Calculated properties

formula  symmetry  theory  result
AcAg2BSe4  I222  r2SCAN  average net Bader charge per Ag atom 0.25 e; average net Bader charge per Ac atom 2.05 e; average net Bader charge per B atom 0.84 e; average net Bader charge per Se atom -0.85 e
FeGeF4  Pmn21  r2SCAN+U  minimum Fe–F interatomic distance 1.92 Å; minimum Ge–F interatomic distance 1.96 Å